Computed values

DFT (r2SCAN) gives hexagonal TiSe (P-6m2, #187) a formation energy of -1.3 eV/atom. In the lab, TiSe (phase not stated) shows a formation enthalpy of -222 kJ/mol (298.15 K, provisional value, uncertainty 42 kJ/mol, phase homogeneity range uncertain, calorimetry).

DFT-PBEsol predicts that rhombohedral RbNa2TbCl6 (R3, #146) has a formation energy of -2.1 eV/atom.

DFT (r2SCAN) predicts that monoclinic NaCa3SbTe5 (Cm, #8) has a formation energy of -1.3 eV/atom.

r2SCAN+rVV10 predicts that orthorhombic SiOS (Cmc21, #36) has a formation energy of -1.9 eV/atom.

r2SCAN+rVV10 predicts that tetragonal La7Sn2Sb5 (I4/mmm, #139) has a formation energy of -1.3 eV/atom.

r2SCAN+rVV10 predicts that monoclinic Mo4O11I2 (C2, #5) has a formation energy of -1.8 eV/atom.

r2SCAN+rVV10 predicts that orthorhombic CsKCuI3 (Cmcm, #63) (no spin) has a formation energy of -1.2 eV/atom.

DFT (r2SCAN) gives monoclinic BaNbSbO6 (Pc, #7) a formation energy of -2.6 eV/atom.